First-principles data

At the r²SCAN+rVV10 level, monoclinic AuNb4P2S20 [No. 15] shows a states at the Fermi level of 0.12 per eV per atom.

According to DFT (r2SCAN), orthorhombic HfZrCo2Zn [No. 44] has a shear modulus of 53.5 GPa, a Young's modulus of 143 GPa, a Poisson ratio of 0.34, a density of 9.62 g/cm³, a hydrostatic bulk modulus of 148 GPa and a universal anisotropy index of 0.51.

At the DFT (r2SCAN) level, orthorhombic MgFeB4 [No. 55] shows a volume of 8.5 Å³ per atom.

At the r²SCAN+rVV10 level, orthorhombic Na2PbInBr5 [No. 36] shows a formation energy of -1.24 eV per atom.

At the r²SCAN+rVV10 shifted to the HSE06 gap level, triclinic C9H14N4O [No. 2] shows an onset of direct absorption at 1 per μm of 5.07 eV, a theoretical onset above band gap of 0.03 eV, an onset of direct absorption at 10 per μm of 5.58 eV, a direct absorption at 589 nm of 0.00 per μm and an efficiency of an ideal solar cell 0.5 μm thick by direct absorption of 0.0 %.

According to DFT (r2SCAN), tetragonal InThNS2 [No. 129] has an energy above hull of 29 meV/atom, a cohesive energy of 5.30 eV/atom, a density of 6.71 g/cm³ and a formation energy with spin-orbit coupling of -1.487 eV/atom.

According to DFT (r2SCAN), orthorhombic Mg5Sn2Ge2 [No. 64] has a width of hyperbolic range of 0.38 eV and a mean interband ε2 from 800 to 2500 nm of 31.

At the r²SCAN+rVV10 level, Cs2BaNpSe4 [P2/m] shows a hole mass (along a) of 0.85 m_e, a hole mass (along b) of 1.6 m_e and a hole mass (normal to the ab plane) of 2.7 m_e.